DFT results

* amorphous In-Ga-Zn-O (In:Ga:Zn = 2:1:3), O atom (of those within 4 Å) whose 1s level changes most at an O vacancy holding two H (charge 0): LAK ΔSCF on r2SCAN geometries (remark: not checked against measurements; a learned potential made the glass) core-level O 1s binding-energy shift (relative to its element's mean in the defect-free film, mean over 7 sites) -0.03 eV, core-level O 1s binding-energy shift (relative to its element's mean in the defect-free film, lowest of 7 sites) -0.44 eV, core-level O 1s binding-energy shift (relative to its element's mean in the defect-free film, highest of 7 sites) 0.42 eV, scatter (1σ) of the core-level O 1s binding-energy shift (over 7 sites) 0.36 eV
* clean β-Ga2O3(010) surface, O atom (in ClMoO2; bonded to Mo) of reacted MoO2Cl2 (split into ClMoO2 (on Ga and O) and Cl (on Ga)), at a coverage of 0.73/nm²: PBEsol ΔSCF on r2SCAN+rVV10 geometries (remark: not checked against measurements; the surface is metastable, as it has a lower form; other products may be lower; less sure, as electrons probably drifted into a level that the hole pulls down) core-level O 1s binding-energy shift (relative to O bonded to Mo in gaseous MoO2Cl2) -1.59 eV
* amorphous InZnO_x (In/Zn = 1/2), O atom (of a hydroxyl; neighbours Zn at 1.96 Å (which has 4 O), Zn at 2.00 Å (5 O), In at 2.20 Å (6 O); H at 0.993 Å; 0.99 Å from the defect) at two interstitial H from a split H2 (charge 0; as one H on metal and a hydroxyl; the metals nearest to either H are Zn at 1.6 Å, Zn at 2.4 Å, Zn at 2.4 Å, Zn at 2.5 Å and In at 2.6 Å): r2SCAN ΔSCF (remark: a learned potential made the glass) core-level O 1s binding-energy shift (relative to its element's mean in the defect-free film) 1.56 eV
* amorphous SiO2/amorphous InGaZnO4 heterostructure, O atom (bonded to 3 Si at 1.74 to 1.77 Å; 4.5 Å from the defect's centre; 5.7 Å into the amorphous SiO2 from the interface) at an O vacancy (charge +2; 3.2 Å into the amorphous SiO2 from the interface) in a stack: PBEsol ΔSCF on HSE06 geometries (remark: atoms' shifts narrowly missed their lab check; one small model of the interface; includes a wider rearrangement of the stack; atoms move off their sites; not converged with the cell's size) core-level O 1s binding-energy shift (relative to the same atom without the defect) 3.06 eV, initial-state part of the O 1s shift (relative to the same atom without the defect) 3.35 eV
* SiO2 on Si(111), O atom (bonded to 1 H at 0.96 Å and 1 Si at 1.61 Å with an angle of 115°; 3.1 Å from the defect's centre; 4.5 Å into the amorphous SiO2 from the interface) at a Si dangling bond (backed by two O and one Si) with added F (charge 0; 1.6 Å into the amorphous SiO2 from the interface) in a stack: r2SCAN ΔSCF on HSE06 geometries (remark: atoms' shifts narrowly missed their lab check; one small model of the interface) core-level O 1s binding-energy shift (relative to the mean line inside the amorphous SiO2 without the defect) -0.03 eV
* amorphous InGaO_x (In/Ga = 1/2), O atom (neighbours Ga at 1.83 Å (which has 4 O), Ga at 1.90 Å (3 O), In at 2.11 Å (5 O); 2.42 Å from the defect) at an O vacancy holding one H (charge +1; as H on metal; the missing O was bonded to 1 In and 2 Ga; nearest metals Ga at 1.7 Å, In at 2.2 Å, Ga at 2.4 Å, In at 3.2 Å and Ga at 3.6 Å): r2SCAN ΔSCF (remark: not checked against measurements; a learned potential made the glass; without the cell's charged background, about 0.2 eV higher per unit of positive charge) core-level O 1s binding-energy shift (relative to its element's mean in the defect-free film) 0.83 eV
* amorphous GaZnO_x (Ga/Zn = 2/1), O atom (of a hydroxyl; neighbours Ga at 2.03 Å (which has 5 O), Ga at 2.04 Å (5 O), Zn at 2.11 Å (4 O); H at 0.975 Å; 0.97 Å from the defect) at an O vacancy holding two H (charge +2; as one H on metal and a hydroxyl; the missing O was bonded to 2 Ga and 1 Zn; nearest metals Zn at 1.7 Å, Ga at 1.8 Å, Ga at 3.1 Å, Ga at 3.3 Å and Ga at 3.3 Å): LAK ΔSCF on r2SCAN geometries (remark: a learned potential made the glass; includes a lasting rearrangement of the glass; without the cell's charged background, about 0.2 eV higher per unit of positive charge) core-level O 1s binding-energy shift (relative to its element's mean in the defect-free film) 2.26 eV
* amorphous In-Ga-Zn oxide (In:Ga:Zn = 1:4:1), O atom (neighbours Ga at 1.88 Å (which has 4 O), Ga at 1.93 Å (4 O), In at 2.31 Å (6 O); 2.22 Å from the defect) at an O vacancy (charge +2; the missing O was bonded to 1 Ga and 2 Zn; nearest metals Ga at 2.2 Å, Zn at 2.4 Å, Zn at 2.6 Å, Ga at 3.2 Å and Ga at 3.5 Å): HSE06 ΔSCF on r2SCAN geometries (remark: not checked against measurements; a learned potential made the glass; includes a lasting rearrangement of the glass; without the cell's charged background, about 0.2 eV higher per unit of positive charge) core-level O 1s binding-energy shift (relative to its element's mean in the defect-free film) 0.04 eV
* α-cristobalite SiO2(101) with 4.9 single silanols per nm², O atom (in HORu; bonded to H and Ru; accepting an H bond from O) of the adsorbed product of the step O-Ru(EtCp)* + H2O + H2O → O-Ru(OH)* + EtCpH + H2O (earlier: Ru(EtCp)(dmpd) binds at O-H and loses dmpd as Hdmpd; dmpd = 2,4-dimethylpentadienyl), coverage 0.61 per nm²: r2SCAN ΔSCF on r2SCAN+rVV10 geometries (remark: not checked against measurements; the product may have lower forms) core-level O 1s binding-energy shift (relative to O bonded to 2 H in gaseous H2O) -2.12 eV, initial-state part of the O 1s shift (relative to O bonded to 2 H in gaseous H2O) 0.74 eV, final-state (screening) part of the O 1s shift (relative to O bonded to 2 H in gaseous H2O) -2.86 eV
* amorphous Al2O3/amorphous InGa3Zn2O8 heterostructure, added O atom (bonded to 1 Ga at 1.90 Å, 1 Zn at 2.04 Å and 2 In at 2.25 to 2.29 Å; 6.5 Å into the amorphous InGa3Zn2O8 from the interface) at interstitial O (charge -2; 6.5 Å into the amorphous InGa3Zn2O8 from the interface) in a stack: HSE06 ΔSCF (remark: atoms' shifts narrowly missed their lab check; one small model of the interface; includes a wider rearrangement of the stack; atoms move off their sites) core-level O 1s binding-energy shift (relative to the mean line inside the amorphous InGa3Zn2O8 without the defect) -0.36 eV
* Ir(111), with a quarter layer of O in fcc hollows (2×2), O atom (bonded to C; one of 2 alike) of intact adsorbed Co(CO)3(NO), coverage 0.98 per nm²: RPBE ΔSCF on r2SCAN+rVV10 geometries (remark: not checked against measurements; partly dissociated, with a bond stretched by over 18%; at best metastable, as a reacted form is lower) core-level O 1s binding-energy shift (relative to O bonded to C in gaseous Co(CO)3(NO), after adding the adsorbate-free surface's work function) -1.93 eV
* HfO2/SiO2 bilayer on (001)-oriented Si0.75Ge0.25 epitaxially strained to the Si lattice, O atom (bonded to 2 Si at 1.65 to 1.66 Å with an angle of 144°; 5.8 Å from the defect's centre; 0.1 Å into the Si0.75Ge0.25 from the Si0.75Ge0.25/SiO2 interface at the channel's upper face) at interstitial H (charge 0; spin moment 1 μB; 1.4 Å into the amorphous SiO2 from the Si0.75Ge0.25/SiO2 interface at the channel's upper face) in a stack: r2SCAN ΔSCF on HSE06 geometries (remark: atoms' shifts narrowly missed their lab check; one small model of the interface; the alloy is an ordered stand-in; the mean of any spin-split line) core-level O 1s binding-energy shift (relative to the same atom without the defect) -0.02 eV
* Al2O3 on GaN(0001), O atom (bonded to 4 Ga at 1.97 to 2.19 Å; 0.1 Å from the defect's centre; 1.5 Å into the GaN from the interface at the Ga face (0001) of GaN) at an N vacancy (charge +1; 1.5 Å into the GaN from the interface at the Ga face (0001) of GaN) in a stack: r2SCAN ΔSCF on HSE06 geometries (remark: atoms' shifts narrowly missed their lab check; one small model of the interface; the glass has partly ordered; includes a wider rearrangement of the stack; atoms move off their sites) core-level O 1s binding-energy shift (relative to the same atom without the defect) 0.39 eV
* cubic yttrium oxide (Ia-3), complex formed by Ge at the Y position and a missing O atom (GeY–VO), charge -3, on the Y site with 6 O at 2.25 to 2.33 Å, atom: O with 1 Ge at 1.94 Å and 3 Y at 2.20 to 2.30 Å, 1.9 Å from the defect: r2SCAN ΔSCF (remark: such values missed their lab check) core-level O 1s binding-energy shift (relative to the perfect crystal) -0.60 eV, initial-state part of the O 1s shift (relative to the perfect crystal) -0.33 eV, final-state (screening) part of the O 1s shift (relative to the perfect crystal) -0.27 eV
* amorphous Al2O3/amorphous SiO2 heterostructure, O atom (bonded to 1 H at 0.97 Å and 2 Si at 1.71 to 1.76 Å; bonded to the added H; 2.3 Å into the amorphous SiO2 from the interface) at interstitial H (charge +1; 3.3 Å into the amorphous SiO2 from the interface) in a stack: PBEsol ΔSCF on HSE06 geometries (remark: atoms' shifts narrowly missed their lab check; one small model of the interface; includes this model's interface dipole) core-level O 1s binding-energy shift (relative to the mean line inside the amorphous Al2O3 without the defect) 4.28 eV, initial-state part of the O 1s shift (relative to the mean line inside the amorphous Al2O3 without the defect) 3.34 eV, final-state (screening) part of the O 1s shift (relative to the mean line inside the amorphous Al2O3 without the defect) 0.94 eV
* α-alumina, complex formed by Ca at the Al position and F at the O position (CaAl–FO), charge 0, atom: O with 3 Al at 1.78 to 1.92 Å and 1 Ca at 2.06 Å, 2.1 Å from the defect: r2SCAN ΔSCF (remark: such values missed their lab check) core-level O 1s binding-energy shift (relative to the perfect crystal) -0.72 eV, initial-state part of the O 1s shift (relative to the perfect crystal) -0.82 eV, final-state (screening) part of the O 1s shift (relative to the perfect crystal) 0.10 eV
* bare Si(100) slab with p(2×2) dimer buckling, O atom (bonded to Mo, and to Si of the surface; O-Mo 1.89 Å, O-surface Si 1.68 Å) of intact adsorbed MoO2Cl2, at a coverage of 0.85/nm²: r2SCAN ΔSCF on r2SCAN+rVV10 geometries (remark: not checked against measurements; at best metastable, as a reacted form is lower; less sure, as electrons probably drifted into a level that the hole pulls down) core-level O 1s binding-energy shift (relative to O bonded to Mo in gaseous MoO2Cl2) -2.18 eV, final-state (screening) part of the O 1s shift (relative to O bonded to Mo in gaseous MoO2Cl2) -1.95 eV
* GeO2 on (001) germanium, O atom (bonded to 2 Ge at 1.76 to 1.77 Å with an angle of 154°; 1.8 Å from the defect's centre; 0.5 Å into the Ge from the interface) at a Ge dangling bond (backed by two Ge and one O) (charge 0; spin moment 1 μB; 0.8 Å into the Ge from the interface) in a stack: r2SCAN ΔSCF on HSE06 geometries (remark: atoms' shifts narrowly missed their lab check; one small model of the interface; the mean of any spin-split line) core-level O 1s binding-energy shift (relative to the same atom without the defect) -0.08 eV
* H:Si0.5Ge0.5(100)-(2×1) with both atoms of every dimer singly H-terminated, O atom (in C4H10AlO; bonded to C and Al) of the adsorbed product of the step Si-H* + AlMe2(OiPr) → Si-AlMe(OiPr)* + CH4, at a coverage of 0.82/nm²: PBEsol ΔSCF on r2SCAN+rVV10 geometries (remark: not checked against measurements; one random arrangement of the alloy; the product may have lower forms) core-level O 1s binding-energy shift (relative to O bonded to C and Al in gaseous AlMe2(OiPr)) -1.08 eV
* amorphous Al2O3 on amorphous In3GaZn2O8, O atom (bonded to 2 Zn at 1.92 to 2.20 Å and 2 In at 2.19 Å; 2.5 Å from the defect's centre; 3.2 Å into the amorphous In3GaZn2O8 from the interface) at an O vacancy (charge +2; 5.2 Å into the amorphous In3GaZn2O8 from the interface) in a stack: HSE06 ΔSCF (remark: atoms' shifts narrowly missed their lab check; one small model of the interface; includes a wider rearrangement of the stack) core-level O 1s binding-energy shift (relative to the mean line inside the amorphous In3GaZn2O8 without the defect) 0.51 eV
* hydroxylated anatase TiO2(001), with 4.7 terminal OH per nm², O atom (in C4H11O3Ti; bonded to H and Ti; accepting an H bond from O, donating an H bond to O) of the adsorbed product of the step O-Ti(OEt)3* + H2O → O-Ti(OH)(OEt)2* + EtOH (earlier: Ti(OEt)4 monomer binds at O-H and loses OEt as EtOH), coverage 0.78 per nm²: r2SCAN ΔSCF on r2SCAN+rVV10 geometries (remark: not checked against measurements; the real surface's full reconstruction is left out; the product may have lower forms) core-level O 1s binding-energy shift (relative to O bonded to 2 H in gaseous H2O) -3.40 eV, initial-state part of the O 1s shift (relative to O bonded to 2 H in gaseous H2O) 0.33 eV, final-state (screening) part of the O 1s shift (relative to O bonded to 2 H in gaseous H2O) -3.73 eV
* amorphous ZrO2/amorphous Al2O3 heterostructure, O atom (bonded to 3 Zr at 2.00 to 2.14 Å; 2.8 Å from the defect's centre; 4.2 Å into the amorphous ZrO2 from the interface) at an O vacancy (charge 0; 5.6 Å into the amorphous ZrO2 from the interface) in a stack: r2SCAN ΔSCF on HSE06 geometries (remark: atoms' shifts narrowly missed their lab check; one small model of the interface) core-level O 1s binding-energy shift (relative to the mean line inside the amorphous ZrO2 without the defect) -0.37 eV
* SiO2 on Si0.5Ge0.5(001) strained to Si, O atom (bonded to 2 Si at 1.63 to 1.64 Å with an angle of 132°; 2.5 Å from the defect's centre; 2.8 Å into the amorphous SiO2 from the interface) at an O vacancy (charge 0; 2.7 Å into the amorphous SiO2 from the interface) in a stack: HSE06 ΔSCF (remark: atoms' shifts narrowly missed their lab check; one small model of the interface; the alloy is an ordered stand-in) core-level O 1s binding-energy shift (relative to the mean line inside the amorphous SiO2 without the defect) -0.48 eV
* amorphous In-Ga-Zn-O (In:Ga:Zn = 3:1:1), O atom (neighbours Zn at 1.95 Å (which has 4 O), In at 2.11 Å (5 O), In at 2.15 Å (5 O); 2.57 Å from the defect) at interstitial H (charge -1; as H on metal; nearest metals In at 1.8 Å, In at 2.3 Å, In at 2.7 Å, In at 3.0 Å and Ga at 3.2 Å): LAK ΔSCF on r2SCAN geometries (remark: not checked against measurements; a learned potential made the glass; usually not the lowest form at this charge; without the cell's charged background, about 0.2 eV higher per unit of positive charge) core-level O 1s binding-energy shift (relative to its element's mean in the defect-free film) -0.67 eV